Computed values

1. bare Cu(111), In atom (in CH3In; bonded to C, and to 3 Cu of the surface) of reacted InMe3 (split into CH3In (on Cu) and 2 × CH3 (on Cu)), coverage 1.14 per nm²: PBEsol ΔSCF on r2SCAN+rVV10 geometries (remark: its lab check passed, but had no case like this; its calibration, in a metal, may not carry over; other products may be lower) In 3d5/2 core-level binding energy relative to EF (calibrated against one experimental peak) 444.13 eV
2. amorphous phase of In-Ga-Zn-O with 3:1:2 cation stoichiometry, Ga atom (neighbours O at 1.89, 1.92, 1.95, 2.00 and 2.11 Å; nearest metal Zn at 2.81 Å; 4.25 Å from the defect) at interstitial H (charge 0; as H on metal; nearest metals Zn at 1.7 Å, Zn at 1.9 Å, Zn at 2.7 Å, In at 3.0 Å and Zn at 3.1 Å): LAK on r2SCAN geometries (remark: a learned potential made the glass; the structure isn't a minimum in HSE06; this form is never the stable one in HSE06) s-orbital spin population in the atom's PAW sphere 0.002 electrons, p contribution to the atom's net spin in its projector augmented-wave (PAW) sphere 0.003 electrons, d spin density integrated over the atom's PAW sphere 0.002 electrons
3. gaseous P(tBu)3: PBE0-D3(BJ) r(P-C) between the central atom and the ligand 1.910 Å, IAO charge on the central P 0.41 e, QTAIM charge on the central P 1.10 e
4. ZnTe (space group F4̄3m, cubic), Li_Zn, atoms exchanged with reservoirs of the pure elements: r2SCAN+rVV10 with HSE06 band edges (remark: not checked against measurements) defect formation energy E^f for a mid-gap Fermi level -0.86 eV, most stable charge state with the Fermi level at midgap -1 e
5. α-Si₃N₄ (space group P31c, trigonal), Y_Si, substitutional on Wyckoff letter c (multiplicity 6), nitrogen coordination number 4, mean neighbour distance 1.74 Å: HSE06 d_min(Y–N), q = +2 2.18 Å, yttrium displacement from the lattice site in the +2 charge state 2.06 Å, d_min(Y–N), q = +1 2.20 Å, yttrium displacement from the lattice site in the +1 charge state 1.99 Å, d_min(Y–N), q = 0 2.19 Å, yttrium displacement from the lattice site in the 0 charge state 1.98 Å
6. zinc-blende SiGe (space group F-43m), interstitial O next to interstitial O, an ordered alloy, in its lowest form at each charge: r2SCAN (remark: not checked against measurements) relaxation volume of the defect with charge 0 20.7 Å^3, lowest (most negative or least positive) strain derivative of the formation energy among defect orientations, (001) biaxial tension, q = 0 -143 meV/%, maximum dE_f/dε over defect orientations for biaxial tensile strain in the (001) plane, charge state 0 -141 meV/%, strain derivative of the defect formation energy for uniaxial stress along [110] (tensile strain positive), charge state 0, minimum over defect orientations -131 meV/%, strain derivative of the defect formation energy for uniaxial stress along [110] (tensile strain positive), charge state 0, maximum over defect orientations -7 meV/%
7. MgO (space group Fm-3m), interstitial Au: r2SCAN with HSE06 band edges (remark: a lower state may be missing; spin-orbit coupling matters here, and is left out; less sure for a partly filled d or f shell; a charge may not be stable; the host's gap may be too narrow) (0/+) thermodynamic transition level above the valence band edge 5.18 eV, (0/+) thermodynamic transition level below the conduction band edge 1.35 eV, (-/0) thermodynamic transition level above the valence band edge 5.24 eV, (-/0) thermodynamic transition level below the conduction band edge 1.30 eV
8. amorphous phase of In-Ga-Zn-O with 3:2:1 cation stoichiometry, O atom (bonded to 2 In and 2 Zn; 3.18 Å from the defect) at an O vacancy holding two H (charge +2; as one H on metal and a hydroxyl; the missing O was bonded to 2 In, 1 Ga and 1 Zn; nearest metals Ga at 1.9 Å, Zn at 2.4 Å, In at 2.7 Å, In at 3.0 Å and In at 3.7 Å): HSE06 on r2SCAN geometries (remark: such values missed their lab check; a learned potential made the glass) electric quadrupole coupling constant C_Q of the O-17 nucleus 1.81 MHz
9. cubic Laves phase Al2La (space group Fd-3m), r2SCAN structure: LAK average Fermi velocity 4.84 ×10⁵ m/s
10. a free-standing (001) film of 6 cation layers cut from monoclinic (P21/c) HfO2, with 1 × (O replaced by 2 Cl) on each face per 26 Å² cell: HSE06 on r2SCAN+rVV10 geometries (remark: not checked against measurements; the k-mesh can miss a band edge) electron affinity from the bulk CBM, averaged over both surfaces 3.46 eV
11. bare buckled-dimer Si(100)-p(2×2) + F (1.7 nm⁻²), recoil ejection of F from the surface, single trajectory, topmost F bonded to 1 surface Si atom and given 6.785 eV of kinetic energy along the outward normal, 1.18 nm² supercell, T = 0 K: r2SCAN molecular dynamics change in potential energy ΔU at t = 6.78 fs 1.57 eV, change in potential energy ΔU at t = 14.93 fs 3.22 eV, change in potential energy ΔU at t = 23.28 fs 4.23 eV, change in potential energy ΔU at t = 35.69 fs 5.06 eV, change in potential energy ΔU at t = 50.7 fs 5.51 eV, change in potential energy ΔU at t = 67.66 fs 5.61 eV
12. BCl2 adsorbed on Ru(0001) precovered with 23.6 B per nm², 1.02 nm² cell: rev-vdW-DF2 (remark: the layer has a lower arrangement that the search missed; the search may have missed a lower arrangement of the layer) minimum B-B bond length between adsorbate and surface 1.71 Å, longest Cl-B bond length in the adsorbate 1.80 Å